compound	system	theory	result
sphalerite-type GaN with 2.08% Zn occupancy of the cation sites and 2.08% O occupancy of the anion sites	relaxed lattice parameters and positions (zero stress), one Ga47ZnN47O SQS, no configurational averaging	r²SCAN+rVV10	mean Ga charge state from Bader partitioning, positive for electron loss 1.66 e; mean Zn charge state from Bader partitioning, positive for electron loss 1.12 e; mean N charge state from Bader partitioning, positive for electron loss -1.65 e; mean O charge state from Bader partitioning, positive for electron loss -1.33 e
random zinc-blende Ga0.667In0.333As alloy	-	r2SCAN	mean QTAIM (Bader) charge of Ga 0.77 e; mean QTAIM (Bader) charge of In 0.83 e; mean QTAIM (Bader) charge of As -0.79 e